Simulation summary

- orthorhombic CuLa2O4 (Cmce, #64), biaxial ε∥ = +1%, (001) plane: PET-OMAD-S (machine-learned potential) (remark: doubtful: it relaxed to a cell whose proportions differ from the given one's by over 8%) energy relative to the unstrained structure 2.394 meV atom⁻¹, average of the two in-plane principal stresses (tension taken as positive) 1.580 GPa
- L12 AlPt3, biaxial ε∥ = -0.8%, (110) plane: SevenNet-0 (machine-learned potential) energy relative to the unstrained structure 1.388 meV atom⁻¹, average of the two in-plane principal stresses (tension taken as positive) -1.823 GPa
- Ni3Sn4 (C2/m), +4.5% shear strain between [001] and [010]: PET-OMAD-S (machine-learned potential) energy relative to the unstrained structure 5.841 meV atom⁻¹, shear stress τ 2.343 GPa
- orthorhombic Fe2O5Sr2 (Pbcm, #57), uniaxial [010] strain of +1.6%: SevenNet-0 (machine-learned potential) energy relative to the unstrained structure 1.192 meV atom⁻¹, stress along the uniaxial loading direction (positive for tension) 1.689 GPa
- trigonal Eu2O2Se (P-3m1, #164), +4.5% [11-20] uniaxial strain, lateral dimensions fixed: PET-OMat-S (machine-learned potential) energy relative to the unstrained structure 13.84 meV atom⁻¹, stress along the uniaxial loading direction (positive for tension) 4.928 GPa
- MnCo4Ga3 (Pmmm), +2.4% biaxial strain in the (100) plane, other dimensions held: PBEsol (remark: doubtful) energy relative to the unstrained structure 16.54 meV atom⁻¹
- Ga2S2Te (I41md), +1% uniaxial strain along [100], other dimensions held: PBEsol energy relative to the unstrained structure 0.328 meV atom⁻¹, stress along the uniaxial loading direction (positive for tension) 0.578 GPa
- tetragonal Al2CaTe4 (I422, #97), +3% biaxial (110) strain at constant perpendicular cell length: PET-OMAD-S (machine-learned potential) energy relative to the unstrained structure 12.50 meV atom⁻¹, average of the two in-plane principal stresses (tension taken as positive) 2.034 GPa
- rhombohedral ordered InAs0.2Sb0.8 (R3m, #160), +4.5% biaxial (0001) strain at constant perpendicular cell length: PET-MAD-S 1.6 (machine-learned potential) energy relative to the unstrained structure 42.09 meV atom⁻¹, average of the two in-plane principal stresses (tension taken as positive) 4.065 GPa
- orthorhombic Nb2O7Sr2 (Cmc2_1, #36), uniaxial [100] strain of -1%: r²SCAN energy relative to the unstrained structure 1.010 meV atom⁻¹, stress along the uniaxial loading direction (positive for tension) -2.222 GPa
- rhombohedral O6ScY3 (R-3, #148), uniaxial [0001] strain of +4.5%: MACE-MPA-0 (machine-learned potential) energy relative to the unstrained structure 11.15 meV atom⁻¹, stress along the uniaxial loading direction (positive for tension) 5.694 GPa
- In4AlPAs4 (Cm), +1% biaxial strain in the (001) plane: r²SCAN energy relative to the unstrained structure 1.723 meV atom⁻¹, average of the two in-plane principal stresses (tension taken as positive) 1.042 GPa